formula & space group & system & theory & remark & surface energy [J/m2] \\
\hline
α-moly disilicide & - & (001) face, slab thickness = 15.6 Å & LDA & - & 2.7 \\
ordered Hf$_{0.5}$Ti$_{0.5}$O$_2$ & P2$_1$2$_1$2, orthorhombic & (010) face, slab thickness = 10.1 Å & PBEsol & - & 1.3 \\
TiCoSi$_4$ & Amm2, orthorhombic & (010) face, slab thickness = 5.2 Å & r²SCAN & doubtful: the cell's symmetry or starting geometry may have kept it from a lower structure & 1.4 \\
polar orthorhombic hafnium dioxide & Pca2$_1$, orthorhombic & (010) face, slab thickness = 5.0 Å & PBE & - & 1.6 \\
Li$_2$MgZrO$_4$ & I$\bar{4}$m2, tetragonal & (100) face, slab thickness = 10.5 Å & PBEsol & - & 1.0 \\
B1 lead monoselenide & - & (110) face, slab thickness = 13.1 Å & LAK & doubtful: it includes the strain energy of another functional's geometry & 0.3 \\
Ni$_3$Sn$_2$Sb$_2$ & C2/m, monoclinic & (001) face, slab thickness = 10.2 Å & MACE-MPA-0 (machine-learned potential) & - & 0.6 \\
B20 PtAl & P2$_1$3, cubic & (001) face, slab thickness = 9.8 Å & PBEsol & doubtful: it includes the strain energy of another functional's geometry & 1.8 \\
CoCu$_2$ & C2/m, monoclinic & (100) face, slab thickness = 6.1 Å & r²SCAN & doubtful: it includes the strain energy of another functional's geometry & 2.2 \\
IrCoGeSi & P2$_1$, monoclinic & (100) face, slab thickness = 9.3 Å & r²SCAN & doubtful: it includes the strain energy of another functional's geometry & 1.7 \\
LaYV$_2$O$_8$ & I$\bar{4}$m2, tetragonal & (100) face, slab thickness = 3.6 Å & PET-MAD-S 1.6 (machine-learned potential) & - & 0.7 \\
anhydrite-type NaO$_4$Cl & - & (001) face, slab thickness = 7.1 Å & MACE-MPA-0 (machine-learned potential) & - & 0.1 \\